DFT results

C40 TaSi2 was studied in r²SCAN (remark: not checked against measurements), where its Sharvin conductance per unit area through the (0001) plane equals 0.342 ×10¹⁵ S/m², its Sharvin conductance per unit area through the (10-10) plane equals 0.363 ×10¹⁵ S/m², its Sharvin conductance per unit area through the (11-20) plane equals 0.379 ×10¹⁵ S/m², its Sharvin conductance per unit area through the (10-11) plane equals 0.388 ×10¹⁵ S/m² and its average Sharvin conductance per unit area over all plane orientations equals 0.380 ×10¹⁵ S/m².